BaMgYTaO6 [F-43m] / rMS-RPBEl / theoretical energy gap 3.32 eV
Mo2Co5Ru [Amm2] / DFT-HSE06 / theoretical energy gap 0.00 eV
WNb3S7Te [Pm] / PBEsol+DMFT / theoretical energy gap 0.00 eV
F [Cmce], at 4 GPa / DFT (LDA) / theoretical energy gap 2.83 eV